We ran PBE0-D3(BJ)/SMD//B3LYP-D4 on aqueous-phase Si–O bond scission in the SiO₂ model cluster Si(OSiH₃)₂F-OSiH₃ by H2O with the assistance of F⁻ (3 further explicit waters, etchant at 1 mol/L, associative path) (remark: this method missed its lab check) and found that its Gibbs energy of the reactant complex relative to the separated reactants (25 °C) is 27.2 kJ/mol, its Gibbs energy of the first transition state relative to the separated reactants (Si-O forms, 25 °C) is 53.2 kJ/mol, its Gibbs energy of the first intermediate relative to the separated reactants (adduct, 25 °C) is 39.7 kJ/mol, its Gibbs energy of the second transition state relative to the separated reactants (2 H transfers, 25 °C) is 45.9 kJ/mol, its Gibbs energy of the second intermediate relative to the separated reactants (adduct, 25 °C) is 37.4 kJ/mol and its Gibbs energy of the third transition state relative to the separated reactants (Si-O breaks and H transfer, 25 °C) is 48.4 kJ/mol.